Computed values

1. pristine Cu(111) compared to a-SiO₂ with a surface OH density of 4.1 per nm², initial uptake of trimethylaluminium after the inhibitor bis(dimethylamino)dimethylsilane (100 Pa; a full layer wherever it stays), precursor at 10 Pa: transition-state theory on rev-vdW-DF2//r2SCAN+rVV10 (no better than guessing on published processes) (remark: this method missed its lab check on sticking probabilities; first steps on ideal surfaces, not a film's selectivity; one patch of a glass that a learned potential made; the limits are for a further step that takes 1 s or no time; the slab has a lower form; this approach missed its lab check on selectivity; uptake on Cu(111) may be too high; uptake on SiO2 is rough) lower limit of log10 r_uptake(Cu(111)) − log10 r_uptake(SiO₂) at 150 °C 0.8, lower limit of log10 r_uptake(Cu(111)) − log10 r_uptake(SiO₂) at 250 °C 0.9, upper bound for the uptake rate on Cu(111) relative to that on SiO₂, as log10, at 150 °C 8.4, upper bound for the uptake rate on Cu(111) relative to that on SiO₂, as log10, at 250 °C 7.8